formula & case & functional & minimum O-Mo distance [Å] & net Bader charge of the O solute atom [e] & additional expansion perpendicular to the boundary plane vs. the clean boundary [Å] \\
\hline
O-doped Σ9 (114)[1-10] symmetric tilt grain boundary in bcc Mo & interstitial, 1.19 solute atoms per nm² & DFT-r2SCAN & 2.06 & -1.24 & 0.07 \\